crystal  symmetry  system  measured  theory  computed band gap [eV]
GeS2  Fdd2  (0 1 0) face, 15.0 Å film  bulk GeS2 (phase not stated): band gap 3.4 eV  hybrid DFT (HSE06)  2.73